Computed values

Mg6Pd5Sn (C2/m), neutral N interstitial, 24-atom cell by r2SCAN => maximum host-atom displacement 0.421 Å
Mg2Cd4S3Se3 (P3m1), neutral O interstitial, 36-atom cell by HSE06 => maximum host-atom displacement 0.828 Å
potassium platinum arsenide K2PtAs2 (C2/c, no. 15), neutral arsenic self-interstitial (As(i)), 30-atom cell by r2SCAN => maximum host-atom displacement 0.457 Å
cadmium hafnium tin oxide Cd2HfSnO6 (R3, no. 146), neutral interstitial lithium atom (Li(i)), 30-atom cell by r2SCAN => maximum host-atom displacement 0.376 Å
Au-Ag compound Au3Ag (Cmmm, no. 65), neutral silver self-interstitial (Ag(i)), 32-atom cell by r2SCAN => maximum host-atom displacement 0.619 Å
Ta-Fe-In compound TaFe4In (F-43m, no. 216), neutral interstitial nitrogen atom (N(i)), 24-atom cell by PBEsol => maximum host-atom displacement 0.349 Å
lithium thallium iodide Li2TlI3 (P-4m2, no. 115), neutral iodine self-interstitial (I(i)), 48-atom cell by r2SCAN => maximum host-atom displacement 1.601 Å
lanthanum nickel platinum oxide La2NiPtO6 (P21/c, no. 14), neutral oxygen vacancy (V(O)) (site 3 of 3), 40-atom cell by r2SCAN => maximum host-atom displacement 0.259 Å
NaSrGaF6 (P312), neutral F vacancy, 27-atom cell by HSE06 => maximum host-atom displacement 0.108 Å
Al4AsIn3Sb6 (R3m, no. 160), neutral antimony self-interstitial (Sb(i)), 42-atom cell by r2SCAN => maximum host-atom displacement 2.459 Å
lanthanum thallium sulfide LaTl5S4 (P-1, no. 2), neutral interstitial lithium atom (Li(i)), 30-atom cell by r2SCAN => maximum host-atom displacement 0.816 Å
ordered Zr0.75Hf0.25O2 (Pmm2, no. 25), neutral oxygen vacancy (V(O)) (site 2 of 6), 24-atom cell by PBEsol => maximum host-atom displacement 0.089 Å